Simulation summary

Crystal	Space group	Theory	Result
hexagonal MoNiP	#189	r²SCAN	G 101 GPa; E 269 GPa
rock-salt KH	-	r²SCAN	G 11 GPa; E 27 GPa
tetragonal WRu5Si4	#123	r²SCAN	density 10.41 g cm⁻³; formation energy with respect to competing phases 2 meV per atom; E_coh 6.36 eV/atom; D(EF) 0.25 per eV per atom
tetragonal ZrTi4Be5	#123	r²SCAN	volume 13.2 Å³ per atom